Calculated properties

Crystal & Symmetry & Case & Functional & Remark & Result \\
\hline
an extra Cl atom in amorphous W36Si14N50 & - & in one cell, at the most stable site, with nearby atoms Si 2.12, W 2.53, W 3.14 Å away, without zero-point energy & DFT-r2SCAN & not checked against measurements; a site's energy may be too low, if the glass itself settled; a cell of the glass isn't fully settled; a most stable site has a host atom moved to another place, and a lower one may have been missed; a learned potential made the glass & solution energy E$_s$ per dissolved atom at the energetically preferred site, from Cl$_2$ gas -1.25 eV \\
reaction Cu(hfac)(cod)* → Cu(hfac)* + cod* on Al-terminated θ-CuAl2(001) precovered with 1.6 hfac per nm² & - & 1.83 nm² cell, cod: 1,5-cyclooctadiene, hfac: hexafluoroacetylacetonate & harmonic transition-state theory on rev-vdW-DF2 & this method missed its lab check on clean surfaces' barriers; the barrier may be far too high, as the path may not begin at the reactant's lowest pose; the surface itself rearranges; the layer rearranges into a higher form than its reference, and a lower one may exist; may be too fast, as any rise to the separated fragments isn't counted; further bonds break past the saddle & log10 of the unblocked reaction probability per gas-surface encounter at 300 °C (no blocking by the layer) 0.0 \\
the reaction Rh(acac)3* → Rh(CH3C(O)CHC(CH2)O)(acac)2* + H* on Rh(211) precovered with 1.1 acac per nm² & - & 1.78 nm² cell, acac: acetylacetonate & RPBE//rev-vdW-DF2 & the barrier may be too high, as the path starts above the reactants' lowest state; the reactant is unbound in this method, so this means little & activation barrier relative to the adsorbed reactant 2.03 eV \\
bare α-quartz SiO2(0001), closed by siloxane bridges & - & reaction Hf(NEtMe)4 → Hf(NEtMe)3* + NEtMe* (dissociative adsorption), 1.44 nm² supercell & r2SCAN+rVV10 & this method missed its lab check on barriers; another bond may react more easily; may be largely strain & reverse barrier 0.02 eV \\
InGaZnO$_4$ (amorphous, quench rate = 270 K/ps) & - & In atom (with a share of the trapped electrons; neighbours O at 2.16, 2.28, 2.37 and 2.57 Å; nearest metal Zn at 2.99 Å; 2.62 Å from the defect) at interstitial H (charge -1; as a hydroxyl; nearest metals In at 2.4 Å, In at 2.6 Å, Zn at 2.6 Å, Zn at 2.8 Å and Ga at 2.9 Å) & LAK on r2SCAN geometries & such values missed their lab check, which had only other elements; a learned potential made the glass; it may ionize in a larger cell; metals trap two of the electrons, and in HSE06 such forms are almost never as stable as charge +1; includes a lasting rearrangement of the glass & ¹¹⁵In quadrupolar coupling constant C_Q -257 MHz; EFG tensor asymmetry 0.68 \\
gaseous TiF4(C2H4) & - & name: (ethylene)tetrafluorotitanium & binary-encounter-Bethe (BEB) theory on G0W0 levels//ωB97X-D3(BJ) & not checked against measurements & electron collisional ionisation rate coefficient in a Maxwellian plasma with kT_e = 2 eV 8e-17 m³/s; electron collisional ionisation rate coefficient in a Maxwellian plasma with kT_e = 3 eV 9.9e-16 m³/s; electron collisional ionisation rate coefficient in a Maxwellian plasma with kT_e = 5 eV 9.2e-15 m³/s; electron collisional ionisation rate coefficient in a Maxwellian plasma with kT_e = 10 eV 6.4e-14 m³/s \\
ZnO (wurtzite), Cd content 8.33% of cation sites & - & (0001) film, in-plane biaxial strain +3%, a single quasi-random Zn$_{44}$Cd$_4$O$_{48}$ configuration & DFT (LDA) & not checked against measurements & stiffened longitudinal acoustic velocity along c 5.76 km s⁻¹ \\
zinc-blende GaP & F$\bar{4}$3m & cadmium-hydrogen pair ($\mathrm{Cd_{Ga}}$–$\mathrm{H_{i}}$), charge -1, spin 1/2, about C3v symmetry, nucleus: P with 3 Ga at 2.32 to 2.33 Å and 1 Cd at 2.50 Å, 5.6 Å from the atom with the most spin, mean of 3 alike & r2SCAN on HSE06 geometries & this charge is never the stable one & spin-up minus spin-down electron count in the atom's Voronoi cell 0.021 electrons \\
hydroxylated (0001) surface of α-Al$_2$O$_3$ at a bridging OH coverage of 15.3 nm⁻² & - & band of the symmetric Si-O stretch of O bonded to C and Si (mixed with the skeletal bend at Si bonded to C and three O; the higher in wavenumber of 2 such; one mode per cell) at the reacting site after the step O-H* + SiPh(OMe)3 → O-SiPh(OMe)2* + MeOH, 1.4 nm² surface cell & DFT-PBEsol & not checked against measurements; the product may have lower forms & infrared intensity I$_⊥$ (per cell, field perpendicular to the surface plane) 2.3 km/mol \\
gas-phase protolysis Rh(C2H4)2(acac) + HBr → Rh(C2H4)2Br + Hacac & - & Hacac: acetylacetone (enol), acac: acetylacetonate & ωB97X-D3(BJ) & - & Rh–O bond distance (reacting bond, first reactant) 2.05 angstrom; BO_Mayer(Rh–O) of the reacting bond in reactant 1 0.72; first reactant's Hirshfeld charge on rhodium 0.36 e; reacting H-Br bond distance in reactant 2 1.42 angstrom; Mayer's bond order for the reacting hydrogen-bromine bond in the second-listed reactant 0.99 \\
ordered Ga$_{0.5}$Al$_{0.5}$Sb & P$\bar{4}$m2 & tin substituting for aluminum, ordered phase of the alloy, optimal growth conditions for incorporation, chemical potentials of -0.01 eV (Sn) and -0.48 eV (Al) relative to their elemental references & r2SCAN+rVV10 with HSE06 band edges & not checked against measurements & defect formation energy at the valence band maximum (q = +1) -0.29 eV; defect formation energy at the valence band maximum (q = -1) 2.43 eV; defect formation energy at mid-gap 0.26 eV \\
ZB GaAs & - & nitrogen-hydrogen pair ($\mathrm{N_{As}}$–$\mathrm{H_{i}}$), M$_{tot}$ = 1 μ_B at q = 0, M$_{tot}$ = 0 μ_B at q = -1, metastable state at q = -1 & DFT-r2SCAN & one charge would lose its carrier to a band; such values missed their lab check & reorganisation energy λ for q = 0, starting at the q = -1 equilibrium geometry 0.28 eV; S (q = 0, from the q = -1 geometry) 18; effective mode energy in charge state 0, one-dimensional 0/-1 configuration coordinate 15 meV; reorganisation energy λ for q = -1, starting at the q = 0 equilibrium geometry 0.20 eV; S (q = -1, from the q = 0 geometry) 13; effective mode energy in charge state -1, one-dimensional 0/-1 configuration coordinate 15 meV \\